At the r2SCAN+rVV10 level, the reaction Si-CH3 + H2O → Si-OH + CH4 of one molecule with one Si-CH3 bond in organosilicate glass (SiCOH) with two methyl groups to three Si (modelled as Si27C18O45H54) (at one 1.83 Å bond picked for a low transition state, with the attacked Si bonded to 3 O and 1 C, and the leaving C to 3 H and 1 Si at angles of 110°, 111° and 113° to the bond) (remark: the glass is a bond-switching model) shows a zero-point shift in the energy of the molecular precursor state at the bond (free gas and empty glass as reference) of 0.08 eV, a ZPE correction to the barrier measured from the separated reactants (free gas and empty glass) of -0.03 eV and a ZPVE correction to the reaction energy (free molecule and guest-free glass as reactants, by-product released to the gas phase) of 0.03 eV.

According to r2SCAN+rVV10, the reaction Si-N + CH3OH → Si-OCH3 + H-N of one molecule with one Si-N bond in a-SiCN:H with 39 at.% H (modeled as Si36N22C28H54) (single reaction site chosen for low E_product, 1.79 Å bond, first shell of attacked Si: 4 N, of leaving N: 3 Si, θ at N = 112° and 127° relative to the bond) (remark: the glass is a bond-switching model) has a zero-point shift in the energy of the molecular precursor state at the bond (free gas and empty glass as reference) of 0.03 eV, a ZPE correction to the barrier measured from the separated reactants (free gas and empty glass) of -0.05 eV and a reaction-energy zero-point correction ΔZPE (free gas and pristine glass as reference) of 0.08 eV.